amorphous HfO2 surface with an OH density of 6.7 nm⁻², reaction Hf(NMe2)4 → HfC8H24N4(H)* (in which the surface's O-H bond parts, with what it took from the surface in brackets; Hf(NMe2)4 = tetrakis(dimethylamido)hafnium) at a full inhibitor layer of trimethoxy(phenyl)silane (bound by SiPh(OMe)3 + H* → SiC8H11O2* + CH4O; 2.5 per nm²), less one molecule per cell,, A = 1.19 nm² per cell
functional: r²SCAN+rVV10
remark: one patch of a glass that a learned potential made; the reference layer relaxed to a lower form
reacting N-H distance at the transition state: 1.23 Å
reacting O-H distance at the transition state: 1.29 Å